1. orthorhombic Ta-Mo-Fe compound Ta4Mo3Fe [Pmmm], partner: Zn(0001), face: (0 0 1): a learned potential, on a structure that it relaxed and DFT didn't MLIP work of adhesion W_ad with Zn(0001) (MLIP-relaxed structure, no DFT relaxation) 2.98 J m-2, ratio of work of adhesion to work of cohesion for the interface with Zn(0001) (relaxed and evaluated with a machine-learning interatomic potential, without DFT relaxation) 2.479